Formula; Symmetry; Method; Result
GaMn3Pt4; No. 139; DFT-r2SCAN; "field gradient Vzz (Pt) 13.0 ×10²¹ V/m²; field gradient's asymmetry (Pt) 0.85"
Ni12Ti3Zn; No. 123; r2SCAN with spin–orbit coupling; "magnetic anisotropy constant 0.021 MJ/m³; magnetic anisotropy energy 0.024 meV per magnetic atom"